Within r²SCAN+rVV10, Ca2LaZn (Cmcm, orthorhombic) is found to have a bulk modulus B_0 of 25 GPa.

Within DFT-r2SCAN, HoNi3Be2 (P6/mmm, hexagonal) is found to have a bulk modulus B_0 of 149 GPa.